DFT results

Al5Ag3 in Amm2, neutral Al-on-Ag antisite (next to 4 Ag and 8 Al), 32-atom cell, Al-rich by DFT-PBEsol -> defect formation enthalpy ΔH_f 0.03 eV
CoB, (010) film, about 11 Å thick, with P for the outermost B by DFT-PBEsol -> WF 5.08 eV
Al5CuMoW in P4/mmm, Ge on the Al site (next to 6 Al, 2 Cu, 2 Mo and 2 W), 5% Ge by DFT-PBEsol -> length of lattice vector a 3.759 angstrom, unit cell dimension c 8.158 angstrom, avg. dopant–NN distance (12 neighbors) 2.752 angstrom, relative change in volume per atom -0.042 %
PbSiGe2 in Pmn21, (100) surface, 6.3 Å film by DFT-PBE -> WF 4.13 eV
CoIrMn2Ge2 in P-6m2 by DFT-PBEsol -> length of lattice vector a 4.151 angstrom, unit cell dimension c 5.183 angstrom
MoNbTe4 in P-6m2, neutral H in an interstitial position, 24-atom cell by DFT-r2SCAN -> DOS near E_F (about ±0.4 eV) 0.304 states/eV per atom
Mg2BaP2 (11-20) in P-3m1, 11.0 Å film by DFT-PBE -> computed minimum direct energy gap 1.336 eV
ZrO2 in P4_2/nmc, Sb on the Zr site, 1 in 8 by DFT-PBE -> total spin magnetic moment of the cell 1 μ_B, largest on-site spin moment 0.141 μ_B